Computed values

When a two-dimensional (2D) nanosheet of MoFeO4Cl [No. 129] (2L) is calculated with rev-vdW-DF2 (remark: not the ground state), the cleaving energy is 0.39 J m⁻².